Calculated properties

Within r2SCAN, an O atom (bonded to 2 In and 1 Zn; 2.91 Å from the defect) at an O vacancy holding one H (charge +1; as H on metal; the missing O was bonded to 3 In; nearest metals In at 2.1 Å, In at 2.2 Å, In at 2.5 Å, Zn at 3.1 Å and Zn at 3.1 Å) in a-In-Zn-O (cation ratio In:Zn = 2:1) (remark: such values missed their lab check; a learned potential made the glass) is found to have a ¹⁷O quadrupolar coupling constant C_Q of 3.13 MHz and a quadrupolar asymmetry parameter ηQ of 0.62.
An O atom (bonded to 2 Ga and 1 Zn; 3.19 Å from the defect) at an O vacancy with one H 2.2 Å away (charge -1; as H on metal; the missing O was bonded to 1 Ga and 3 Zn; the metals nearest to the vacant site are Zn at 1.5 Å, Zn at 1.9 Å, Zn at 2.1 Å, Ga at 2.3 Å and Ga at 3.4 Å) in a-Ga-Zn-O (cation ratio Ga:Zn = 1:1) was studied in HSE06 on r2SCAN geometries (remark: such values missed their lab check; a learned potential made the glass; the structure isn't a minimum in HSE06; metals trap two of the electrons), where its ¹⁷O quadrupolar coupling constant C_Q equals 5.49 MHz.
An O atom (neighbours In at 2.11 Å (which has 5 O), In at 2.25 Å (6 O), In at 2.30 Å (5 O), In at 2.34 Å (6 O); 2.25 Å from the defect) at an O vacancy (charge +2; the missing O was bonded to 4 In; nearest metals In at 2.3 Å, In at 2.7 Å, In at 2.7 Å, In at 2.8 Å and In at 3.4 Å) in a-In-Zn-O (cation ratio In:Zn = 5:1) was studied in LAK on r2SCAN geometries (remark: such values missed their lab check; a learned potential made the glass; the sign means little, as η is near 1), where its ¹⁷O quadrupolar coupling constant C_Q equals 2.36 MHz and its quadrupolar asymmetry parameter ηQ equals 0.91.
Within r2SCAN, an O atom (bonded to 2 Ga and 1 Zn; 2.73 Å from the defect) at an O vacancy (charge 0; the missing O was bonded to 2 Ga and 1 Zn; nearest metals Ga at 1.5 Å, Ga at 1.6 Å, Zn at 2.4 Å, Ga at 3.3 Å and Zn at 3.5 Å) in amorphous In-Ga-Zn oxide (In:Ga:Zn = 1:3:6) (remark: such values missed their lab check; a learned potential made the glass) is found to have a ¹⁷O quadrupolar coupling constant C_Q of 4.73 MHz and a quadrupolar asymmetry parameter ηQ of 0.02.
An O atom (bonded to 1 In and 2 Zn; 2.68 Å from the defect) at an O vacancy holding one H (charge -1; as H on metal; the missing O was bonded to 2 In and 2 Zn; nearest metals In at 1.7 Å, In at 2.1 Å, Zn at 2.3 Å, Zn at 2.3 Å and In at 3.2 Å) in amorphous mixed oxide of indium, gallium and zinc in the atomic proportions 4:2:3 was studied in LAK on r2SCAN geometries (remark: such values missed their lab check; a learned potential made the glass; metals trap two of the electrons, and in HSE06 such forms are almost never as stable as charge +1), where its ¹⁷O quadrupolar coupling constant C_Q equals 4.03 MHz.
Within HSE06 on r2SCAN geometries, an O atom (bonded to 1 In and 3 Zn; 2.96 Å from the defect) at an O vacancy holding two H (charge +2; as one H on metal and a hydroxyl; the missing O was bonded to 2 In, 1 Ga and 1 Zn; nearest metals In at 2.2 Å, Zn at 2.2 Å, In at 2.3 Å, Ga at 2.3 Å and In at 3.4 Å) in amorphous In-Ga-Zn oxide (In:Ga:Zn = 5:1:3) (remark: such values missed their lab check; a learned potential made the glass) is found to have a ¹⁷O quadrupolar coupling constant C_Q of -1.67 MHz.
Within LAK on r2SCAN geometries, an O atom (bonded to 2 In and 2 Zn; 3.58 Å from the defect) at an O vacancy holding two H (charge +2; as one H on metal and a hydroxyl; the missing O was bonded to 1 In and 3 Zn; nearest metals Zn at 1.9 Å, Zn at 2.0 Å, In at 2.2 Å, Zn at 2.2 Å and Zn at 2.8 Å) in a-In-Zn-O (cation ratio In:Zn = 1:2) (remark: such values missed their lab check; a learned potential made the glass) is found to have a ¹⁷O quadrupolar coupling constant C_Q of -2.80 MHz.
An O atom (bonded to 2 In and 2 Zn; 3.47 Å from the defect) at an O vacancy holding two H (charge 0; as one H on metal and a hydroxyl; the missing O was bonded to 2 In and 1 Ga; nearest metals Ga at 1.9 Å, In at 2.3 Å, In at 2.5 Å, Zn at 3.2 Å and Zn at 3.8 Å) in amorphous mixed oxide of indium, gallium and zinc in the atomic proportions 5:1:6 was studied in LAK on r2SCAN geometries (remark: such values missed their lab check; a learned potential made the glass; it may ionize in a larger cell), where its ¹⁷O quadrupolar coupling constant C_Q equals 1.39 MHz.
Within HSE06 on r2SCAN geometries, an O atom (bonded to 1 In, 1 Ga and 1 Zn; 2.44 Å from the defect) at an O vacancy holding one H (charge -1; as H on metal; the missing O was bonded to 1 In, 1 Ga and 2 Zn; nearest metals Zn at 1.3 Å, Ga at 1.9 Å, Zn at 1.9 Å, In at 2.6 Å and Ga at 3.2 Å) in a-InGaZnO4 (cooling rate 3 K/ps) (remark: such values missed their lab check; a learned potential made the glass; it may ionize in a larger cell; metals trap two of the electrons, and in HSE06 such forms are almost never as stable as charge +1) is found to have a ¹⁷O quadrupolar coupling constant C_Q of 4.38 MHz.
An O atom (bonded to 2 Ga; to 1 In and 2 Ga without the defect; 1.37 Å from the defect) at interstitial H (charge -1; as a hydroxyl; nearest metals Ga at 2.4 Å, Ga at 2.4 Å, Ga at 2.5 Å, Ga at 2.7 Å and In at 2.9 Å) in a-In-Ga-O (cation ratio In:Ga = 1:2) was studied in r2SCAN (remark: such values missed their lab check; a learned potential made the glass; metals trap two of the electrons, and in HSE06 such forms are almost never as stable as charge +1; includes a lasting rearrangement of the glass), where its ¹⁷O quadrupolar coupling constant C_Q equals -4.42 MHz and its quadrupolar asymmetry parameter ηQ equals 0.65.
Within LAK on r2SCAN geometries, an O atom (bonded to 2 In and 1 Ga; 3.78 Å from the defect) at an O vacancy (charge 0; the missing O was bonded to 3 In; nearest metals In at 1.7 Å, In at 2.0 Å, In at 2.2 Å, In at 3.2 Å and In at 3.3 Å) in a-In-Ga-O (cation ratio In:Ga = 2:1) (remark: such values missed their lab check; a learned potential made the glass) is found to have a ¹⁷O quadrupolar coupling constant C_Q of 4.61 MHz.
Within LAK on r2SCAN geometries, an O atom (bonded to 3 Ga; 3.84 Å from the defect) at interstitial H (charge -1; as a hydroxyl; nearest metals Ga at 2.4 Å, Ga at 2.5 Å, Ga at 2.7 Å, Ga at 3.3 Å and Ga at 3.3 Å) in non-crystalline Ga2O3 (remark: such values missed their lab check; a learned potential made the glass; metals trap two of the electrons; includes a lasting rearrangement of the glass) is found to have a ¹⁷O quadrupolar coupling constant C_Q of 6.41 MHz.